Computed values

r2SCAN+U and HSE06 gives VGaMgO4 in P4122 a static dielectric constant of 9.7. r2SCAN gives PtNa2H4 in I4/mmm an electronic permittivity of 3.32, an ionic permittivity of 3.13, a refractive index of 1.82, a birefringence of 0.040, a reflectance below the gap of 0.085 and an electronic polarisability of 9.36 Å³ per formula unit. HSE06 with spin–orbit coupling gives holes in Rb2P2S6 in Immm a Seebeck coefficient at 600 K (doping 1e+18 per cm³) of 689 μV/K, a Seebeck coefficient at 600 K (doping 1e+19 per cm³) of 491 μV/K, a Seebeck coefficient at 600 K (doping 1e+20 per cm³) of 293 μV/K and a Seebeck coefficient at 600 K (doping 1e+21 per cm³) of 105 μV/K. r2SCAN+rVV10 predicts that AlNaK2P2 in Ibam has a rms displacement at 298 K (K, a) of 0.152 Å, a rms displacement at 298 K (K, b) of 0.135 Å, a rms displacement at 298 K (K, c) of 0.145 Å, a rms displacement at 298 K (Na, a) of 0.112 Å, a rms displacement at 298 K (Na, b) of 0.146 Å and a rms displacement at 298 K (Na, c) of 0.116 Å. r2SCAN gives η2-AlCu (at 600 K) a median free path (heat carriers) of 20 nm, a median speed (heat carriers) of 3.4 km/s and a median lifetime (heat carriers) of 5.7 ps. r2SCAN predicts that CaZnF4 in I41/a has a vibrational free energy (50 K) of 47 meV/atom, a vibrational free energy (100 K) of 45 meV/atom, a vibrational free energy (200 K) of 32 meV/atom, a vibrational free energy (298 K) of 10 meV/atom, a vibrational free energy (600 K) of -98 meV/atom and a vibrational free energy (1000 K) of -299 meV/atom. r2SCAN with spin–orbit coupling gives hexagonal trirubidium antimonide in P63/mmc (remark: The undoped crystal's own electrons and holes change the coefficient by 10 μV/K or more up to 10¹⁹ per cm³ at 600 K and up to 10²⁰ at 900 K, and the second set's often at heavier doping and lower temperature too. Those values, of which some even have their sign reversed, hang on the gap, and on giving electrons and holes the same relaxation time. r2SCAN usually makes a gap too narrow. HSE06 gives these bands a gap of 0.59 eV) a undoped Seebeck coefficient with scattering by density of states (300 K) of -640 μV/K, a undoped Seebeck coefficient with scattering by density of states (600 K) of -274 μV/K and a undoped Seebeck coefficient with scattering by density of states (900 K) of -171 μV/K. r2SCAN+rVV10 predicts that strontium phosphinate (Sr(H2PO2)2) in C2/c has a rms displacement along one axis at 0 K (Sr) of 0.044 Å, a rms displacement along one axis at 0 K (H) of 0.137 Å, a rms displacement along one axis at 0 K (P) of 0.053 Å and a rms displacement along one axis at 0 K (O) of 0.068 Å. r2SCAN+rVV10 gives zirconium(IV) selenide (ZrSe2) in R-3m a highest mode slope of 1.9 cm-1/GPa, a highest mode Gruneisen parameter of 0.20, a least Gruneisen parameter of modes from 50 cm-1 of 0.2 and a bulk modulus of 27 GPa. r2SCAN gives Sr2B5O9(OH)·H2O in P1 (remark: signs depend on the cell's orientation) a piezoelectric strain coefficient (d31) of 0.6 pC/N, a piezoelectric strain coefficient (d32) of 0.5 pC/N, a piezoelectric strain coefficient (d33) of -1.4 pC/N, a piezoelectric strain coefficient (d34) of -0.3 pC/N, a piezoelectric strain coefficient (d35) of 5.4 pC/N and a piezoelectric strain coefficient (d36) of 0.8 pC/N. r2SCAN+rVV10 gives InZnAsTe in R3m a rms displacement along one axis at 298 K (Zn) of 0.124 Å, a rms displacement along one axis at 298 K (In) of 0.114 Å, a rms displacement along one axis at 298 K (As) of 0.106 Å and a rms displacement along one axis at 298 K (Te) of 0.106 Å. r2SCAN+rVV10 and r2SCAN gives Ag6TaVSe8 in P-4m2 (remark: signs depend on the cell's orientation) a piezoelectric stress coefficient (e15) of -0.08 C/m² and a piezoelectric stress coefficient (e31) of -0.08 C/m². HSE06 with spin–orbit coupling gives electrons in germanium ditelluride (GeTe2) in I-42d a Seebeck coefficient at 300 K (doping 1e+18 per cm³) of -440 μV/K, a Seebeck coefficient at 300 K (doping 1e+19 per cm³) of -245 μV/K, a Seebeck coefficient at 300 K (doping 1e+20 per cm³) of -86 μV/K and a Seebeck coefficient at 300 K (doping 1e+21 per cm³) of -23 μV/K. PBEsol with spin–orbit coupling gives Nb3Te in Pm-3n a superconducting temperature at other mu star (0.10) of 4.4 K and a superconducting temperature at other mu star (0.16) of 1.8 K. r2SCAN with spin–orbit coupling predicts that holes in In2AgPSe2 in I-4m2 (remark: The undoped crystal's own electrons and holes change the coefficient by 10 μV/K or more up to 10¹⁹ per cm³ at 600 K and up to 10¹⁹ at 900 K, and the second set's often at heavier doping and lower temperature too. Those values, of which some even have their sign reversed, hang on the gap, and on giving electrons and holes the same relaxation time. r2SCAN usually makes a gap too narrow. HSE06 gives these bands a gap of 0.81 eV) has a highest power factor over relaxation time (with a coefficient of at least 100 microvolt per K, 300 K) of 11 ×10¹⁰ W/(m K² s). r2SCAN predicts that TaCa2N3 in Cmc21 (remark: signs depend on the cell's orientation) has an ions' part of the Pockels coefficient (r23) of -0.71 pm/V, an ions' part of the Pockels coefficient (r42) of -0.69 pm/V, an ions' part of the Pockels coefficient (r33) of -0.47 pm/V, an ions' part of the Pockels coefficient (r13) of -0.53 pm/V and an ions' part of the Pockels coefficient (r51) of -0.17 pm/V.